- HfZrTiTeS5 [P1, no. 1]: MACE-MPA-0 (machine-learned potential) (remark: doubtful: it includes the strain energy of another functional's geometry) formation energy -1.34 eV per atom